When the (100) surface of CdZn3S4 [P-43m] is calculated with r2SCAN meta-GGA, the γ_surf is 0.7 J/m2. We ran r2SCAN meta-GGA on the (11-28) surface of gadolinium zinc germanide (GdZnGe) [P6_3/mmc, hexagonal] and found that its γ_surf is 1.3 J/m2. When the (1 0 0) surface of Fe8TaO32P7 [P1, triclinic] is calculated with r2SCAN+U, the γ_surf is 0.5 J/m2. When the (1 0 0) surface of cerium mercury oxide (Ce3HgO) [Pm-3m, cubic] is calculated with r2SCAN+rVV10, the γ_surf is 1.1 J/m2.